Formula & Case & Functional & Remark & Molecular desorption activation energy from the local Arrhenius slope at 250 °C [eV] & lg(k_des/s⁻¹), molecular desorption, T = 150 °C & lg(k_des/s⁻¹), molecular desorption, T = 250 °C & lg(k_des/s⁻¹), molecular desorption, T = 350 °C & lg(k_des/s⁻¹), molecular desorption, T = 450 °C \\
\hline
methylated a-SiO2 representing SiOCH, with surface densities of 2.8 nm⁻² for Si-CH3 and 1.4 nm⁻² for OH & methoxytrimethylsilane adsorbed, 1.45 nm² cell & transition-state theory on ωB97M-V//r²SCAN+rVV10 & not checked against measurements; one patch of a glass that a learned potential made; the slab may have a lower form & 0.80 & 8.6 & 10.5 & 11.7 & 12.5 \\